Computed values

| Crystal | Symmetry | Case | Functional | Remark | Result |
|---|---|---|---|---|---|
| FePt₃ | P4/mmm | - | DFT-PBEsol | - | a 3.869 Å; cell length c 3.827 Å |
| eulytite (Bi₄Si₃O₁₂) | - | Zr at the Bi position (ZrBi), 1 in 8 | DFT (r2SCAN) | - | a 10.26 Å; avg. dopant–NN distance (3 neighbors) 2.072 Å; volume change per atom -1.448 % |
| BaMgZn2Al2 | P-3m1 | - | DFT (r2SCAN) | - | a 4.461 Å; cell length c 7.956 Å |
| SnS2 | R-3m | W substituting for Sn (site 1 of 2), 1 in 12 | r²SCAN+rVV10 | - | a 3.660 Å; cell length c 53.21 Å; avg. dopant–NN distance (6 neighbors) 2.422 Å; volume change per atom -0.988 % |
| Rh₂ZnB | Cmcm | - | DFT (r2SCAN) | - | a 2.902 Å; lattice constant b 11.48 Å; cell length c 5.675 Å; crystal density 9.905 g/cm³; average nearest-neighbour interatomic distance 2.234 Å; minimum distance between any two atoms 2.155 Å |
| La₂FeAlO₆ | R-3 | - | DFT (r2SCAN) | not the ground state | a 5.488 Å; cell length c 13.28 Å |
| Co₃Cu₂ | Cm | Pt at the Cu position (PtCu) (next to 10 Co and 2 Cu), 1 in 12 | DFT (r2SCAN) | - | a 9.336 Å; lattice constant b 2.490 Å; cell length c 9.709 Å; avg. dopant–NN distance (12 neighbors) 2.554 Å; volume change per atom 1.436 % |
| In3Al3P5Sb | Pm | Mg substituting for In (next to 3 P and 1 Sb), 1 in 6 | DFT (r2SCAN) | - | a 5.831 Å; lattice constant b 3.989 Å; cell length c 12.37 Å; avg. dopant–NN distance (4 neighbors) 2.569 Å; volume change per atom -0.890 % |
| ordered Sc₀.₃₇₅In₀.₁₂₅Al₀.₅N | Pm | O at the N position (ON) (site 3 of 8), 6.25% O | DFT (r2SCAN) | - | a 7.814 Å; lattice constant b 3.283 Å; cell length c 7.821 Å; avg. dopant–NN distance (4 neighbors) 2.094 Å; volume change per atom 0.591 % |
| stibnite Sb₂S₃ | Pnma | Se at the Sb position (SeSb) (5-fold site), 1 in 16 | r²SCAN+rVV10 | - | a 11.41 Å; lattice constant b 3.850 Å; cell length c 11.20 Å; avg. dopant–NN distance (5 neighbors) 2.801 Å; volume change per atom -0.317 % |
| Sc₄Au₃Sn | R-3m | Ge at the Sn position (GeSn), 1 in 4 | DFT (r2SCAN) | - | a 4.773 Å; cell length c 24.45 Å; avg. dopant–NN distance (14 neighbors) 3.222 Å; volume change per atom -1.472 % |
| A15 Mo₃Al | - | In at the Al position (InAl), 1 in 8 | DFT (r2SCAN) | - | a 4.965 Å; avg. dopant–NN distance (12 neighbors) 2.824 Å; volume change per atom 1.173 % |
| V₇Ir | I4/mmm | Mn at the vanadium position (Mn_V) (site 2 of 3), 1 in 28 | DFT (r2SCAN) | - | a 4.200 Å; cell length c 11.88 Å; avg. dopant–NN distance (8 neighbors) 2.529 Å; volume change per atom -0.753 % |
| In2PAs | Cm | Mg substituting for In (site 1 of 8), 1 in 16 | DFT (r2SCAN) | - | a 14.09 Å; lattice constant b 4.206 Å; cell length c 14.77 Å; avg. dopant–NN distance (4 neighbors) 2.580 Å; volume change per atom -0.435 % |
| CrPd₉Ag₂ | P4/mmm | Cd at the Pd position (CdPd) (site 1 of 4), 1 in 18 | DFT-PBEsol | not the ground state | a 3.920 Å; cell length c 11.64 Å; avg. dopant–NN distance (12 neighbors) 2.732 Å; volume change per atom 1.299 % |
| ordered W₂SnTe₀.₅S₃.₅Se₂ | P1 | close pair | r²SCAN+rVV10 | - | a 9.199 Å; lattice constant b 9.402 Å; cell length c 9.624 Å; shortest Te–Te distance 3.415 Å |